Simulation summary

Task: estimate the vdW-DF2 result for HCOOH adsorbed on Ru(0001), with a quarter layer of O in hcp hollows (2×2) (coverage 0.99 per nm², intact).
Answer: shortest adsorbate–surface O–Ru distance 2.27 angstrom